According to LC-ωPBE, Ba4Sb2O (I4mm) has a theoretical lowest direct bandgap of 5.311 eV.
At the PBEsol+D3(BJ) level, AlSiCN (P3m1) (+1.5% biaxial strain in the (11-20) plane) shows a theoretical lowest direct bandgap of 3.978 eV.
At the LDA level, MgBr2 (R-3m) shows a theoretical lowest direct bandgap of 4.186 eV. Measurements on MgBr2 (P-3m1) find a band gap of 8.2 eV.
At the vdW-DF3-opt2 level, TiO2(B) shows a theoretical lowest direct bandgap of 3.026 eV. Experimentally, TiO2 (anatase, I41/amd) has a smallest direct gap of 3.5 eV.